Calculated properties

| Crystal | Symmetry | Case | Method | Remark | Result |
|---|---|---|---|---|---|
| rhombohedral BaLaTe₂ | R3m, rhombohedral | - | HSE06 | - | density of electronic states g(E) within roughly 0.4 eV on either side of the Fermi level 0.484 states/eV per atom |
| MoAl5 | P6322 | Ir substituting for Al (site 2 of 3), 1 in 40 | r2SCAN | - | lattice constant a 4.865 Å; cell length c 8.835 Å; mean dopant–neighbour distance over the 12 closest atoms 2.740 Å; relative change in volume per atom -0.290 % |
| MgFe4Rh5 | P4/mmm | (110) surface, 4.2 Å film | HSE06 | - | calculated bandgap 0.00 eV |
| orthorhombic pentaniobium trisilicide (Nb₅Si₃) | Fmmm, orthorhombic | lithium at the silicon position (Li_{Si}) (site 2 of 3), 1 in 12 | r²SCAN+rVV10 | doubtful | substitution energy E_sub 2.73 eV |
| rhombohedral Sr₂SnI₆ | R3̄m, rhombohedral | neutral hydrogen in an interstitial position (Hᵢ), 36-atom cell | rVV10 | - | total magnetization of the cell 1 Bohr magnetons; maximum local spin moment 0.412 Bohr magnetons |
| tetragonal Cs₂AuH₅ | I4mm, tetragonal | - | PBEsol | - | average electron effective mass 0.75 m_0 |
| Y2Pt2Bi | P4/mbm | - | HSE06 | - | calculated bandgap 0.00 eV |
| monoclinic SrIrCuO₅ | C2/c, monoclinic | (110) facet, 10.1 Å film | PBEsol | - | density of electronic states g(E) within roughly 0.2 eV on either side of the Fermi level 0.698 states/eV per atom; maximum local spin moment 0.000 Bohr magnetons |
| tetragonal Ni₂CuIn | I4̄m2, tetragonal | (100) facet, 9.3 Å film | HSE06 | - | E_vac − EF 4.32 eV |
| MgTe | R-3m | Bi substituting for Mg, 1 in 14 | rVV10 | - | total magnetization of the cell 1 Bohr magnetons; maximum local spin moment 0.356 Bohr magnetons |
| orthorhombic Cs₂RbOCl | Cmcm, orthorhombic | phosphorus at the oxygen position (P_{O}), 1 in 6 | HSE06 | - | calculated largest gap near EF 1.429 eV; calculated ε(lowest unoccupied) − ε(highest occupied) 1.429 eV; total magnetization of the cell 1 Bohr magnetons; maximum local spin moment 0.652 Bohr magnetons |
| monoclinic Hg₄SeSTe₂ | C2, monoclinic | - | PBEsol | - | ΔH_mix relative to Hg₂SeTe (I4̄2d) and Hg₂STe (I4̄2d) 0.701 meV per atom |
| orthorhombic Y₂GaTe | Cmcm, orthorhombic | (001) facet, 8.2 Å film | r2SCAN | - | average nearest-neighbor distance 2.922 Å; slab thickness between the outermost nuclei 6.973 Å; smallest interatomic separation 2.615 Å |
| trigonal Ni₉PbGe₂ | P3̄m1, trigonal | - | PBEsol | - | volume per atom 11.7 Å³/atom |
| Ga2AlB2P5 | Cm | - | r²SCAN+D4 | - | average electron effective mass 0.35 m_0 |
| HfTiZr2S8 | C2 | - | MACE-MPA-0+D3(BJ) (machine-learned potential) | - | volume per atom 21.3 Å³/atom |
| tetragonal TaNi₁₄Zn | P4/mmm, tetragonal | neutral zinc antisite on the nickel site (Zn_{Ni}) (site 5 of 5), 32-atom cell | r2SCAN | - | density of electronic states g(E) within roughly 0.4 eV on either side of the Fermi level 0.904 states/eV per atom; near-EF spin polarization -63.21 %; total magnetization of the cell 12.26 Bohr magnetons; maximum local spin moment 0.970 Bohr magnetons |
| MgAg2TeSe4 | Imma | (110) surface, 13.9 Å film | BLYP | - | E_vac − EF 4.46 eV |
| orthorhombic HfCoSi | Pnma, orthorhombic | neutral native silicon interstitial (Siᵢ), 24-atom cell, from the pure elements | r2SCAN | - | E_f 2.95 eV |
| rhombohedral ordered Cd₀.₃₇₅Zn₀.₆₂₅Te | R3m, rhombohedral | neutral vacant tellurium site (Va_{Te}) (site 2 of 8), 48-atom cell, from the pure elements | HSE06 | - | E_f 3.04 eV |
| CuInSi2O6 | R3 | Ag substituting for Cu, 1 in 4 | HSE06 | doubtful: it includes the strain energy of another functional's geometry | substitution energy E_sub 1.04 eV |
| La₆AlSb₂ | - | (10-10) film, about 7 Å thick (on the ordered crystal's own axes) | PBEsol | - | density of electronic states g(E) within roughly 0.2 eV on either side of the Fermi level 1.623 states/eV per atom |
| NiCu5Al4 | Cm | - | r2SCAN | - | formation energy -0.23 eV atom⁻¹ |
| Cu3AsS4 | P-43m | Nb substituting for Cu, 1 in 12 | mBEEF | doubtful: it includes the strain energy of another functional's geometry | substitution energy E_sub -1.35 eV |
| LiFeO3 | P1 | - | PBEsol+DMFT | not the ground state | maximum PM-phase persistent d-shell moment 2.778 Bohr magnetons; max. d-shell μ_inst 3.053 Bohr magnetons |
| orthorhombic SrAgZn₂In | Imm2, orthorhombic | (100) facet, 4.3 Å film | r²SCAN+SOC | - | E_vac − EF 3.43 eV |
| monoclinic Ag₄Cu₂Al₇In | Cm, monoclinic | middle pair | r2SCAN | - | density of electronic states g(E) within roughly 0.4 eV on either side of the Fermi level 0.323 states/eV per atom; pair interaction energy (negative = attractive) 0.066 eV |
| tetragonal BaCoRhGe₂ | I4̄m2, tetragonal | - | PET-OMat-S (machine-learned potential) | - | volume per atom 21.2 Å³/atom |
| tetragonal CaRuCoAs₂ | I4̄m2, tetragonal | (100) facet, 5.9 Å film | HSE06 | doubtful: it includes the strain energy of another functional's geometry | specific surface energy 1.45 J m⁻² |
| hexagonal Ti₃Co₂Al₃ | P6̄2m, hexagonal | neutral titanium antisite on the cobalt site (Ti_{Co}), 24-atom cell | r²SCAN+rVV10 | - | density of electronic states g(E) within roughly 0.4 eV on either side of the Fermi level 0.743 states/eV per atom |
| triclinic AgHg₂I₅ | P1, triclinic | neutral mercury antisite on the iodine site (Hg_{I}) (site 4 of 5), 32-atom cell | PBEsol | - | mean outward displacement of first-shell atoms from the defect site 0.167 Å; largest displacement magnitude among host-lattice atoms 0.839 Å |
| NiCuS₄ | - | phosphorus at the sulfur position (P_{S}) (site 2 of 2) in a sheet, 1 in 24 | r2SCAN | - | E_vac − EF 5.11 eV |